DFT results

Formula; Space group; System; Theory; Remark; Result; lab value
rhodium zinc antimonide Rh4Zn3Sb; No. 139; (100) slab, slab thickness = 6.5 Å; LDA; doubtful: it includes the strain energy of another functional's geometry; surface energy γ 2.04 J/m^2; -
magnesium vanadium nitride MgVN2; No. 166; (11-20) slab, slab thickness = 7.2 Å; LDA; doubtful: it includes the strain energy of another functional's geometry; surface energy γ 2.46 J/m^2; -
ordered Ge0.8125Si0.1875; No. 8; Mn replacing Si (site 2 of 3), 1 of 12 replaced; r2SCAN; doubtful; substitution energy E_sub 1.21 eV; -
Ga2Po2Te2Zn; No. 5; -; v2-sregTM; doubtful; conduction-band effective mass 0.07 mₑ; -
CN2Sc6; No. 12; (100) slab, slab thickness = 13.7 Å; HSE06; -; DOS near E_F (about ±0.2 eV) 0.507 states/eV per atom; -
intermetallic CrAu8Ag2; No. 2; (001) slab, slab thickness = 22.7 Å; PBEsol; not the ground state; surface energy γ 1.28 J/m^2; -
hafnium rhodium arsenide HfRhAs; -; (10-10) slab, ~11 Å thick, indexed on the ordered crystal's axes, outermost Hf replaced by Zr; TASK; -; DOS near E_F (about ±0.2 eV) 0.500 states/eV per atom; -
intermetallic Ir2Co; No. 12; -; PBEsol+SOC; -; net spin moment 0.58 μ_B/atom; -
4Hb-S2Ta; -; Zn replacing Ta (site 2 of 2), 1 of 12 replaced; rVV10; -; DOS near E_F (about ±0.4 eV) 0.496 states/eV per atom; -
intermetallic VCu2; No. 191; (10-10) slab, slab thickness = 17.9 Å; HSE06; doubtful: it includes the strain energy of another functional's geometry; surface energy γ 2.40 J/m^2; -
SnWMoS6; Cm; -; r2SCAN+D3(BJ); -; average distance between S and its 2 nearest neighbours 2.451 Å; -
cadmium selenide CdSe; No. 136; (001) slab, slab thickness = 4.3 Å; PBEsol; -; VBM depth below vacuum 6.00 eV; CdSe (wurtzite, P63mc): ionisation energy = 6.5 eV